Q: What does rev-vdW-DF2//r2SCAN+rVV10 give for the etch step (*N)2(*NH)SiF + HBr(g) → (*N)2SiBrF···*NH2 (HBr adding across the Si-N back bond (to *NH)) on β-Si3N4(0001) with 6.0 NH2 and 6.0 NH per nm² (1.50 nm² cell) (remark: not checked against measurements; a proton is already shared or passed in the adsorbed state)?
A: The adsorption energy of the unreacted molecule (negative = exothermic) is -1.11 eV.

Task: estimate the RPBE//r2SCAN+rVV10 result for the etch step (*Ge)2(*GeH)GeBr + H2O(g) → (*Ge)2GeBr(OH) + *GeH2 (H2O breaking the Ge-Ge dimer bond) on germanium (100) surface in the 2×1 reconstruction with one hydrogen atom at each end of every dimer (supercell cross-section 1.28 nm²) (remark: not checked against measurements).
Answer: adsorption energy of the pre-reaction complex (negative if exothermic) 0.03 eV and product energy relative to the separated reactants 0.62 eV

Task: estimate the RPBE//r2SCAN+rVV10 result for the ligand transfer O* + BBr3 → O-BBr2* + Br*, which hands Br to a top Si atom (originally bonded to 4 O) on amorphous SiO2 with 1.4 free OH per nm² (1.45 nm² cell) (remark: not checked against measurements; one patch of a glass that a learned potential made; the site is in a strained three-membered ring; the surface is metastable, as it has a lower form).
Answer: adsorption energy of the unreacted molecule (negative = exothermic) 0.43 eV and reaction energy relative to the separated reactants -0.61 eV

Q: What does rev-vdW-DF2//r2SCAN+rVV10 give for the etch step (*Si)2(*SiH)SiH + H(g) → (*Si)2SiH2 + *SiH (H• breaking the Si-Si dimer bond; doped with P; P in place of a subsurface Si, two bonds from the site) on silicon (100) surface in the 2×1 reconstruction with one hydrogen atom at each end of every dimer (supercell cross-section 1.18 nm²) (remark: not checked against measurements; a state is metallic, and so sensitive to the k-mesh; the radical is already chemically bound)?
A: The adsorption energy of the pre-reaction complex (negative if exothermic) is -1.48 eV.